## Pd2Ni6N, (111) thin film, about 8 Å thick, orientation given in the ordered crystal's axes, with vanadium in place of the outermost nickel
DFT (PBEsol) results
average nearest-neighbor distance: 2.039 Å
thickness excluding van der Waals radii: 6.658 Å
substituent–host NN distance in the slab: 1.929 Å

## Ca4AgCuN2 in Amm2, (110) surface, 5.7-Å-thick slab
DFT (r2SCAN) results
average nearest-neighbor distance: 2.265 Å
separation of the film's two opposite outermost atomic planes: 4.067 Å
shortest interatomic distance: 1.878 Å

## FrPbSb in C2/m, (010) surface, 9.2 Å film
DFT (r2SCAN) results
average nearest-neighbor distance: 3.229 Å
separation of the film's two opposite outermost atomic planes: 6.807 Å
shortest interatomic distance: 2.811 Å

## HfTa5Mo6 in Immm, (001) surface, 13.6 Å film
DFT (r2SCAN) results
average nearest-neighbor distance: 2.753 Å
separation of the film's two opposite outermost atomic planes: 11.43 Å
shortest interatomic distance: 2.704 Å

## indium(II) bromide in Pnna, (001) surface, 15.5-Å-thick slab
hybrid DFT (HSE06) results
average nearest-neighbor distance: 2.658 Å
separation of the film's two opposite outermost atomic planes: 14.84 Å
shortest interatomic distance: 2.512 Å

## HfSSe in P2_1/m, isolated sheet, 1 ML
r²SCAN+D3(BJ) results
average nearest-neighbor distance: 2.570 Å
thickness excluding van der Waals radii: 3.252 Å
a: 3.692 Å
lattice constant b: 12.76 Å

## Ag3AsSe4 in Pmn2_1, (100) surface, 8.0-Å-thick slab
DFT (r2SCAN) results
average nearest-neighbor distance: 2.454 Å
separation of the film's two opposite outermost atomic planes: 7.276 Å
shortest interatomic distance: 2.394 Å

## La2PdIn2 in C2/m, (010) surface, 4.0 Å film
DFT (r2SCAN) results
average nearest-neighbor distance: 2.796 Å
separation of the film's two opposite outermost atomic planes: 3.005 Å
shortest interatomic distance: 2.705 Å

## dibarium nitride in R-3m, (10-11) surface, 16.8-Å-thick slab
DFT (r2SCAN) results
average nearest-neighbor distance: 2.671 Å
separation of the film's two opposite outermost atomic planes: 15.35 Å
shortest interatomic distance: 2.568 Å

## Ag2GeSSe2 in Cmc21, (100) surface, 6.1 Å film
hybrid DFT (HSE06) results
average nearest-neighbor distance: 2.408 Å
separation of the film's two opposite outermost atomic planes: 4.085 Å
shortest interatomic distance: 2.303 Å

## Ca3RhGa3Ge2 in P-62m, (10-10) surface, 11.9-Å-thick slab
DFT (r2SCAN) results
average nearest-neighbor distance: 2.714 Å
separation of the film's two opposite outermost atomic planes: 10.98 Å
shortest interatomic distance: 2.633 Å

## ordered In0.5GaAl0.5O3 in C2/c, (001) surface, 5.2-Å-thick slab
hybrid DFT (HSE06) results
average nearest-neighbor distance: 1.836 Å
separation of the film's two opposite outermost atomic planes: 5.101 Å
shortest interatomic distance: 1.779 Å

## ZrNi2In5 in I4/mmm, (100) surface, 4.3 Å film
DFT (r2SCAN) results
average nearest-neighbor distance: 2.655 Å
separation of the film's two opposite outermost atomic planes: 3.014 Å
shortest interatomic distance: 2.537 Å

## TaAl6 in I4/mmm, (001) surface, 14.3-Å-thick slab
DFT (r2SCAN) results
average nearest-neighbor distance: 2.813 Å
separation of the film's two opposite outermost atomic planes: 12.48 Å
shortest interatomic distance: 2.813 Å

## barium tungsten oxide in P2_1/m, (001) surface, 7.3-Å-thick slab
hybrid DFT (HSE06) results
average nearest-neighbor distance: 1.973 Å
separation of the film's two opposite outermost atomic planes: 5.165 Å
shortest interatomic distance: 1.788 Å

## AgGaO2 in Pna21, (100) surface, 5.5 Å film
DFT (r2SCAN) results
average nearest-neighbor distance: 1.886 Å
separation of the film's two opposite outermost atomic planes: 4.252 Å
shortest interatomic distance: 1.781 Å

## VRhAs, (100) thin film, approximately 12 Å thick, with Bi on the outermost As sites
DFT (PBEsol) results
average nearest-neighbor distance: 2.436 Å
thickness excluding van der Waals radii: 13.34 Å
substituent–host NN distance in the slab: 2.666 Å

## Ta2MoMn in P4/mmm, (110) surface, 8.8-Å-thick slab
DFT (r2SCAN) results
average nearest-neighbor distance: 2.599 Å
separation of the film's two opposite outermost atomic planes: 6.752 Å
shortest interatomic distance: 2.497 Å

## RbLaS2 in R-3m, (11-20) surface, 8.5-Å-thick slab
hybrid DFT (HSE06) results
average nearest-neighbor distance: 2.899 Å
separation of the film's two opposite outermost atomic planes: 6.688 Å
shortest interatomic distance: 2.718 Å

## Sn2Zr3Se8 in C2/m, (110) surface, 6.7-Å-thick slab
hybrid DFT (HSE06) results
average nearest-neighbor distance: 2.595 Å
separation of the film's two opposite outermost atomic planes: 4.661 Å
shortest interatomic distance: 2.510 Å

## CoAg in P3m1, (11-20) surface, 4.0-Å-thick slab
DFT (r2SCAN) results
average nearest-neighbor distance: 2.481 Å
separation of the film's two opposite outermost atomic planes: 2.921 Å
shortest interatomic distance: 2.185 Å

## Sc4BBi2 in I4/mmm, (001) surface, 15.0-Å-thick slab
DFT (r2SCAN) results
average nearest-neighbor distance: 2.530 Å
separation of the film's two opposite outermost atomic planes: 12.11 Å
shortest interatomic distance: 2.260 Å

## Mo2PtC in P-3m1, (10-10) surface, 5.0-Å-thick slab
DFT (r2SCAN) results
average nearest-neighbor distance: 2.221 Å
separation of the film's two opposite outermost atomic planes: 3.708 Å
shortest interatomic distance: 2.047 Å

## Ca2MgAg3 in P-3m1, (10-10) surface, 13.0-Å-thick slab
DFT (r2SCAN) results
average nearest-neighbor distance: 2.942 Å
separation of the film's two opposite outermost atomic planes: 12.09 Å
shortest interatomic distance: 2.828 Å

## ordered SnS1.5Se0.5 in P-1, isolated sheet, 2-layer-thick film
HSE06+D3 results
average nearest-neighbor distance: 2.581 Å
thickness excluding van der Waals radii: 9.515 Å
average interlayer distance d: 6.302 Å

## TiTaMnIr in F-43m, (110) surface, 6.5-Å-thick slab
DFT (PBEsol) results
average nearest-neighbor distance: 2.586 Å
separation of the film's two opposite outermost atomic planes: 4.506 Å
shortest interatomic distance: 2.506 Å

## ordered Hf0.4Zr0.6Se1.4Te0.6 in Cm, isolated sheet, 1 ML
r²SCAN+D3(BJ) results
average nearest-neighbor distance: 2.714 Å
thickness excluding van der Waals radii: 3.793 Å
a: 3.849 Å
lattice constant b: 33.24 Å

## BaBi2O6 in P-31m, (11-20) surface, 8.4-Å-thick slab
hybrid DFT (HSE06) results
average nearest-neighbor distance: 2.103 Å
separation of the film's two opposite outermost atomic planes: 7.624 Å
shortest interatomic distance: 1.937 Å

## BaTiS4 in C2/c, (001) surface, 11.1-Å-thick slab
hybrid DFT (HSE06) results
average nearest-neighbor distance: 2.308 Å
separation of the film's two opposite outermost atomic planes: 10.33 Å
shortest interatomic distance: 2.064 Å

## CoNi3Cu3 in R3m, (11-20) surface, 3.7-Å-thick slab
DFT (PBEsol) results
average nearest-neighbor distance: 2.354 Å
separation of the film's two opposite outermost atomic planes: 2.436 Å
shortest interatomic distance: 2.169 Å

## YbIr, (110) thin film, approximately 12 Å thick, with Ag on the outermost Ir sites
DFT (PBEsol) results
remark: doubtful
average nearest-neighbor distance: 2.805 Å
thickness excluding van der Waals radii: 9.464 Å
substituent–host NN distance in the slab: 2.850 Å

## MgSc2Au2 in P4/mbm, (100) surface, 11.5-Å-thick slab
DFT (r2SCAN) results
average nearest-neighbor distance: 2.775 Å
separation of the film's two opposite outermost atomic planes: 9.903 Å
shortest interatomic distance: 2.728 Å